{"compound": "YNiIn2", "space_group": "Cmcm", "system": "(001) surface, 14.5 Å film", "method": "DFT-r2SCAN", "γ_surf [J/m²]": 1.40}
{"compound": "AuAg2 intermetallic", "space_group": "#71", "system": "(100) facet, 5.7-Å-thick slab", "method": "WC", "remark": "doubtful: it includes the strain energy of another functional's geometry", "γ_surf [J/m²]": 1.19}
{"compound": "RbLiCdS2 (rubidium lithium cadmium sulfide)", "space_group": "#12", "system": "(010) facet, 8.4-Å-thick slab", "method": "DFT-PBEsol", "γ_surf [J/m²]": 0.42}
{"compound": "VTi3C3N", "space_group": "#160", "system": "(11-20) facet, 4.5-Å-thick slab", "method": "DFT-r2SCAN", "γ_surf [J/m²]": 3.65}
{"compound": "InAuNiSn intermetallic", "space_group": "#12", "system": "(010) facet, 4.1-Å-thick slab", "method": "MACE-MPA-0 (machine-learned potential)", "γ_surf [J/m²]": 0.71}
{"compound": "IrCo2Ni2Al5 intermetallic", "space_group": "#99", "system": "(110) facet, 6.1-Å-thick slab", "method": "r2SCAN+rVV10", "remark": "doubtful: it includes the strain energy of another functional's geometry", "γ_surf [J/m²]": 2.29}
{"compound": "V5Al3", "space_group": "I4/mmm", "system": "(100) surface, 9.1 Å film", "method": "r2SCAN+D3(BJ)-ATM", "γ_surf [J/m²]": 2.43}
{"compound": "MgPd2Sb", "space_group": "Fm-3m", "system": "(110) surface, 9.1 Å film", "method": "PET-MAD-S 1.6 (machine-learned potential)", "γ_surf [J/m²]": 0.76}
{"compound": "MgZrRhIn", "space_group": "F-43m", "system": "(110) surface, 11.6 Å film", "method": "LDA+SOC", "γ_surf [J/m²]": 1.68}
{"compound": "TaNb3Mo", "space_group": "P-1", "system": "(010) surface, 10.3 Å film", "method": "r2SCAN+SOC", "remark": "doubtful: it includes the strain energy of another functional's geometry", "γ_surf [J/m²]": 2.56}
{"compound": "Sc2SbSe", "space_group": "#62", "system": "(001) facet, 20.2-Å-thick slab", "method": "optB88-vdW", "remark": "doubtful: it includes the strain energy of another functional's geometry", "γ_surf [J/m²]": 1.39}
{"compound": "Hf4FeSi (hafnium iron silicide)", "space_group": "#124", "system": "(110) facet, 9.0-Å-thick slab", "method": "DFT-r2SCAN", "γ_surf [J/m²]": 1.95}
{"compound": "Zr5NbC5", "space_group": "C2/m", "system": "(100) surface, 9.8 Å film", "method": "r2SCAN+SOC", "remark": "doubtful: it includes the strain energy of another functional's geometry", "γ_surf [J/m²]": 3.61}
{"compound": "Ni2Cu13 intermetallic", "space_group": "#2", "system": "(001) facet, 13.9-Å-thick slab", "method": "HISS", "remark": "doubtful: it includes the strain energy of another functional's geometry", "γ_surf [J/m²]": 1.93}
{"compound": "FePd4 intermetallic", "space_group": "#87", "system": "(110) facet, 4.3-Å-thick slab", "method": "MEAM (force field)", "γ_surf [J/m²]": 2.02}
{"compound": "Cs2OsCl6 (cesium osmium chloride)", "space_group": "#225", "system": "(111) facet, 11.7-Å-thick slab", "method": "DFT-PBEsol", "γ_surf [J/m²]": 0.08}
{"compound": "Na5BrI4", "space_group": "#139", "system": "(110) facet, 12.7-Å-thick slab", "method": "DFT (LDA)", "remark": "doubtful: it includes the strain energy of another functional's geometry", "γ_surf [J/m²]": 0.19}
{"compound": "LiBeAs (lithium beryllium arsenide)", "space_group": "#186", "system": "(11-20) facet, 7.7-Å-thick slab", "method": "rev-vdW-DF2", "remark": "doubtful: it includes the strain energy of another functional's geometry", "γ_surf [J/m²]": 0.96}
{"compound": "CaTi2Ir2", "space_group": "I4/mmm", "system": "(100) surface, 4.2 Å film", "method": "BLYP", "remark": "doubtful: it includes the strain energy of another functional's geometry", "γ_surf [J/m²]": 1.49}
{"compound": "Ti3Ga intermetallic", "space_group": "#221", "system": "(111) facet, 9.2-Å-thick slab", "method": "r2SCAN+SOC", "γ_surf [J/m²]": 2.00}
{"compound": "SnO", "space_group": "P212121", "system": "(010) surface, 10.9 Å film", "method": "DFT-HSE06", "γ_surf [J/m²]": 0.47}
{"compound": "α-V2O5", "space_group": "#59", "system": "(100) facet, 3.5-Å-thick slab", "method": "vdW-DF3-opt2", "remark": "doubtful: it includes the strain energy of another functional's geometry", "γ_surf [J/m²]": 0.52}
{"compound": "SrPtZn intermetallic", "space_group": "#62", "system": "(010) facet, 6.7-Å-thick slab", "method": "HSE03+SOC", "remark": "doubtful: it includes the strain energy of another functional's geometry", "γ_surf [J/m²]": 0.85}
{"compound": "CoCu4Al5 intermetallic", "space_group": "#12", "system": "(100) facet, 15.0-Å-thick slab", "method": "DFT-r2SCAN", "γ_surf [J/m²]": 1.79}
{"compound": "PtNi4Cu4", "space_group": "I4/mmm", "system": "(110) surface, 10.7 Å film", "method": "HSE03", "remark": "doubtful: it includes the strain energy of another functional's geometry", "γ_surf [J/m²]": 1.80}
{"compound": "TaMo intermetallic", "space_group": "#12", "system": "(100) facet, 4.0-Å-thick slab", "method": "DFT-PBEsol", "γ_surf [J/m²]": 3.21}
{"compound": "Zr6Mn7", "space_group": "R-3m", "system": "(10-11) surface, 12.5 Å film", "method": "MACE-MPA-0 (machine-learned potential)", "γ_surf [J/m²]": 1.88}
{"compound": "MgLa2Zn", "space_group": "Fm-3m", "system": "(110) surface, 13.4 Å film", "method": "SCAN+rVV10", "remark": "doubtful: it includes the strain energy of another functional's geometry", "γ_surf [J/m²]": 0.89}
{"compound": "TiTa4Mo5", "space_group": "P4/mmm", "system": "(110) surface, 9.0 Å film", "method": "BEEF-vdW", "remark": "doubtful: it includes the strain energy of another functional's geometry", "γ_surf [J/m²]": 2.65}
{"compound": "BaNiO3 (barium nickel oxide)", "space_group": "#186", "system": "(11-20) facet, 8.4-Å-thick slab", "method": "DFT-r2SCAN", "remark": "doubtful", "γ_surf [J/m²]": 1.05}
{"compound": "Ru", "space_group": "#225", "system": "(110) facet, 8.0-Å-thick slab", "method": "SevenNet-l3i5 (machine-learned potential)", "γ_surf [J/m²]": 2.99}
{"compound": "GaAl2C", "space_group": "P63/mmc", "system": "(10-10) surface, 10.6 Å film", "method": "DFT-HSE06", "remark": "doubtful: it includes the strain energy of another functional's geometry", "γ_surf [J/m²]": 1.53}